Within r2SCAN, an In atom (bonded to 6 O; 3.48 Å from the defect) at interstitial H (charge -1; as H on metal; nearest metals In at 1.9 Å, In at 2.0 Å, In at 2.4 Å, Ga at 2.7 Å and Ga at 3.2 Å) in non-crystalline In-Ga oxide of metal composition In:Ga = 2:1 (remark: not checked against measurements; a learned potential made the glass; usually not the lowest form at this charge; without the cell's charged background, about 0.2 eV higher per unit of positive charge; with the core hole its sign may differ) is found to have an initial-state In 1s core-level binding energy shift relative to the In average in the defect-free film of -0.44 eV and an In 1s binding energy shift without final-state effects, relative to the same atom in the absence of the defect of -0.05 eV.
An N atom (in C4H13HfN2; bonded to 2 C and Hf, and to Hf of the surface) of the adsorbed product of the step O-Hf(NMe2)3* → O-HfH(NMe2)2* + MeN=CH2 (earlier: Hf(NMe2)4 binds at O-H and loses NMe2 as HNMe2) on hydroxyl-covered monoclinic HfO2(-111) with OH densities of 2.3 nm⁻² (terminal) and 2.3 nm⁻² (bridging) (coverage 0.76 × 10¹⁴ cm⁻²) was studied in HSE06 ΔSCF on r2SCAN+rVV10 geometries (remark: not checked against measurements; the product may have lower forms), where its N 1s core-electron binding energy shift (ΔCEBE) relative to N coordinated by 2 C and one Hf in the free TDMAH molecule equals 0.21 eV.
The carbon–hydrogen complex (C_O–H_i) in ordered Hf0.5Zr0.5O2 (Pc, #7) (polar orthorhombic phase, Hf and Zr in alternate (001) planes, charge +1, at a 3-fold site of O, C1 symmetry, local vibrational mode: the 3rd highest of 4, a bend or wag of H across its bond to C) was studied in RPBE at r2SCAN's lattice (remark: the structure may be metastable in r2SCAN), where its wave number within the harmonic approximation equals 857 cm^-1.
Within HSE06 on r2SCAN geometries, an O atom (bonded to 3 Ga at 1.88 to 1.97 Å) in Ga2O3 in the amorphous state (non-defective cell, melt-quench realization 1) (remark: such values missed their lab check; a learned potential made the glass) is found to have a ¹⁷O C_Q of 3.69 MHz.
Within scalar-relativistic CCSD(T), the strontium–rhenium neutral-atom pair in isolation (lowest-energy state found, zero impact parameter, as a function of c.m. collision energy) (remark: not checked against measurements) is found to have a distance of closest approach at 300 eV of 0.943 Å and a distance of closest approach at 1000 eV of 0.699 Å.
Within harmonic transition-state theory on optB88-vdW//rev-vdW-DF2, the reaction cyclo[CH(SiH3)CHCHCHCH]* → cyclo[CH(SiH2)CHCHCHCH]* + H* on Si/Ti-terminated C54-TiSi2(131) (axes a < b < c) (remark: the same calculation in rev-vdW-DF2 missed its lab check on barriers; an adsorbate has partly split) is found to have a log10(k_rev/s⁻¹) at 300 °C, per site at unit coverages of 12.4.
Within scalar-relativistic r2SCAN, an isolated pair of neutral Ag and Ir atoms (lowest electronic state found, spin-unrestricted) is found to have a ⟨S²⟩(R = 0.9 Å) of 2.02, a ⟨S²⟩(R = 1 Å) of 2.02, a ⟨S²⟩(R = 1.1 Å) of 2.02, a ⟨S²⟩(R = 1.2 Å) of 2.01, a ⟨S²⟩(R = 1.3 Å) of 2.01 and a ⟨S²⟩(R = 1.4 Å) of 2.02.
Within r2SCAN with a full core hole, an O atom (neighbours In at 2.06 Å (which has 4 O), Ga at 2.14 Å (5 O), In at 2.19 Å (5 O), Zn at 2.28 Å (5 O); 2.59 Å from the defect) at an O vacancy (charge +2; the missing O was bonded to 3 In and 1 Ga; nearest metals In at 2.2 Å, In at 2.4 Å, Ga at 2.6 Å, In at 2.8 Å and In at 3.8 Å) in amorphous indium gallium zinc oxide with an atomic ratio of In:Ga:Zn = 4:1:1 (remark: such values missed their lab check; a learned potential made the glass) is found to have a chemical shift of the O K absorption edge onset vs. the same atom with the defect absent of -1.38 eV and an O K-edge XAS spectral centroid relative to that of the same atom in the absence of the defect of -0.33 eV.
wurtzite-type Al0.75Sc0.25N with magnesium substituted on 4.17% and silicon on 4.17% of the cation sites (unstressed single-domain crystal, disorder represented by a single Al32Sc12Si2Mg2N48 quasirandom cell) was studied in LDA (remark: not checked against measurements), where its second-order elastic constant C11 equals 321 GPa, its second-order elastic constant C12 equals 154 GPa, its second-order elastic constant C13 equals 134 GPa, its second-order elastic constant C33 equals 225 GPa and its second-order elastic constant C44 equals 101 GPa.
Within scalar-relativistic r2SCAN, an isolated pair of neutral Cr and Kr atoms (lowest electronic state found, classical scattering by the repulsive part of the potential, Kr striking Cr at rest, by laboratory energy) (remark: not checked against measurements) is found to have a nuclear stopping cross-section ε_n at an incident energy of 261 eV of 501 eV Å², a nuclear stopping cross-section ε_n at an incident energy of 783 eV of 907 eV Å², a nuclear stopping cross-section ε_n at an incident energy of 2612 eV of 1570 eV Å² and a nuclear stopping cross-section ε_n at an incident energy of 7835 eV of 2320 eV Å².
Within r2SCAN+rVV10, Sc/V co-substituted anatase TiO2 with 1 Sc and 1 V on the Ti sublattice per 8 f.u. (lowest-energy arrangement identified, zero stress, space group P-42m, ideal anatase cell setting with a ≤ b) (remark: this method missed its lab check) is found to have a soft phonon frequency for polarization along a of 192 cm^-1, a soft TO mode frequency for E ∥ b of 192 cm^-1, a polar soft-mode frequency ω_SM along c of 304 cm^-1, a soft-mode fraction of the ionic dielectric tensor component ε_ion,aa of 0.13, a soft-mode share of the b-axis lattice permittivity of 0.13 and a c-axis soft-mode contribution normalized to the c-axis ionic dielectric constant of 0.58.
A free-standing 1.25 nm diameter [100] nanowire of NbAs (I41md) (24 atoms per repeat, as Nb12As12) was studied in RPBE on rescaled r2SCAN geometries (remark: partly reconstructed from the ideal cut; functionals differ widely on its moments; its moments gain little, and may vanish with more k-points), where its N(E_F) equals 0.746 states/(eV atom).
Within r2SCAN+rVV10, EtI adsorbed on bare Mo(110) (coverage 0.89 per nm², intact) (remark: at best metastable, as a reacted form is lower in r2SCAN+rVV10) is found to have a slab deformation energy of 0.08 eV, a molecular deformation energy on adsorption of 0.11 eV, an E_int between the deformed adsorbate and surface of -1.75 eV and a change in nonlocal dispersion energy on adsorption of -0.45 eV.
Within rev-vdW-DF2//r2SCAN+rVV10, the reaction O-H* + Ru(tmm)(CO)3 → O-Ru(CO)3(tmm·H)* (Ru(tmm)(CO)3 = tricarbonyl(trimethylenemethane)ruthenium) at a full inhibitor layer of (dimethylamino)trimethylsilane (bound by SiMe3(NMe2) + H* → SiC3H9* + C2H7N; 2.8 per nm²) on Cu2O(100) with 5.6 bridging OH per nm² (a model of copper's native oxide) (1.43 nm² cell) (remark: not checked against measurements; from a constrained structure, not a true saddle) is found to have a TS energy relative to separated reactants of 3.77 eV, a barrier height measured from the adsorbed state of 4.05 eV and a transition-state energy difference between the inhibited and uninhibited surfaces (inhibited − uninhibited, each at its best site) of 3.38 eV.
the electron-attachment-induced fragmentation of vapor-phase RuHCl2 into RuHCl⁻ and neutral Cl was studied in r2SCAN-D4//ωB97X-D3(BJ) (remark: not checked against measurements), where its minimum energy thermochemically required for the reaction at 0 K equals 2.00 eV.
Within ωB97X-D3(BJ), the reactant complex of the gas-phase abstraction Ru(CH3)Cp(CO)2 + OH → Ru(CH2)Cp(CO)2 + H2O (doublet) is found to have a C–H distance (bond broken in the reaction) of 1.10 Å, a C-H Mayer bond order (bond broken by the reaction) of 0.95, an oxygen–hydrogen distance for the bond that the reaction forms of 2.75 Å and a Mayer bond order of the new O–H bond made by the reaction of 0.00.
the aqueous conversion of [Co(OH)3(H2O)3] (octahedral, singlet) to [Co(OH)3(H2O)2] (trigonal bipyramidal, quintet) (balanced by liquid water) was studied in ωB97M-V/SMD//B3LYP-D4 with 12 explicit outer waters and a learned potential's vibrations (remark: not checked against measurements; unsure by about 10 kJ/mol), where its standard Gibbs energy change (ΔG°, 25 °C) equals 26.0 kJ/mol.
Within rev-vdW-DF2//r2SCAN+rVV10, an inhibitor layer of benzoic acid (bound by PhCOOH + OH* → C7H5O2* + H2O) on amorphous Al2O3 with 7.2 OH per nm² (1.11 nm² cell) (remark: r2SCAN+rVV10 missed its lab check on layers' densities and losses; one patch of a glass that a learned potential made; the slab has a lower form) is found to have a reaction energy per additional molecule on increasing the coverage from 0 to 0.9 nm⁻² of -0.75 eV, a reaction energy per additional molecule on increasing the coverage from 0.9 to 1.8 nm⁻² of -0.92 eV, a reaction energy per additional molecule on increasing the coverage from 1.8 to 2.7 nm⁻² of -0.40 eV, a reaction energy per additional molecule on increasing the coverage from 2.7 to 3.6 nm⁻² of -0.37 eV, a reaction energy per additional molecule on increasing the coverage from 3.6 to 4.5 nm⁻² of -0.42 eV and a reaction energy per additional molecule on increasing the coverage from 4.5 to 5.4 nm⁻² of 1.16 eV.
Within TASK on r2SCAN geometries, InGaZnO4 (R3m) with Nb on 25% of the In sites (3.1×10²¹ cm⁻³) (crystal with Ga and Zn in separate layers, periodic array of neutral dopants, at the undoped r2SCAN lattice, site symmetry 3m, no spin-orbit coupling) (remark: the same calculation in HSE06 missed its lab check; another form is close in energy, and other methods may prefer it; dopant states pin the Fermi level, so the carrier count is an estimate) is found to have a calculated bandgap shift upon doping, measured between the host-like band edges of 0.176 eV.
An O atom (bonded to 1 In and 2 Ga; 2.71 Å from the defect) at interstitial H (charge -1; as H on metal; nearest metals Zn at 1.5 Å, Ga at 2.5 Å, Ga at 2.7 Å, In at 2.9 Å and Ga at 3.0 Å) in amorphous InGaZnO4 (cooled at 3 K/ps) was studied in LAK on r2SCAN geometries (remark: such values missed their lab check; a learned potential made the glass; usually not the lowest form at this charge; includes a lasting rearrangement of the glass), where its ¹⁷O C_Q equals 5.40 MHz.
An O atom (bonded to 1 In and 2 Ga; 2.83 Å from the defect) at an O vacancy holding one H (charge -1; as H on metal; the missing O was bonded to 3 Ga; nearest metals Ga at 1.6 Å, In at 1.8 Å, Ga at 2.1 Å, Ga at 3.1 Å and Ga at 3.4 Å) in non-crystalline In-Ga oxide of metal composition In:Ga = 1:5 was studied in HSE06 on r2SCAN geometries (remark: such values missed their lab check; a learned potential made the glass; metals trap two of the electrons, and in HSE06 such forms are almost never as stable as charge +1), where its ¹⁷O C_Q equals -6.36 MHz.
Within r2SCAN-D4//ωB97X-D3(BJ), the gas-phase dissociative ionization e⁻ + Zr(OEt) → Zr⁺ + OEt + 2 e⁻ (remark: not checked against measurements; an atom's spin-orbit lowering may be too small; a structure keeps a stray imaginary mode) is found to have a minimum energy thermochemically required for the reaction at 0 K of 11.04 eV.
Within RPBE on r2SCAN+rVV10 geometries, Pt adatom on free-standing 1H-MoSe2 monolayer with a MoSe_6 vacancy, one Mo removed with all six nearest Se (remark: the same calculation in r2SCAN+rVV10 missed its lab check; the empty opening is metastable) is found to have a binding energy at the most stable site, relative to the free atom (positive = bound) of 6.30 eV and a ΔE_min (ref. adatom on pristine sheet) of -4.26 eV.
the gas-phase reaction InMe2F → InMe2 + F was studied in a collision-limit estimate on ωB97M(2)//PBE0-D3(BJ) (remark: not checked against measurements), where its log10 of an upper bound on the high-pressure rate constant in s⁻¹ at 200 °C equals -39.0, its log10 of an upper bound on the high-pressure rate constant in s⁻¹ at 300 °C equals -29.3 and its log10 of an upper bound on the high-pressure rate constant in s⁻¹ at 400 °C equals -22.4.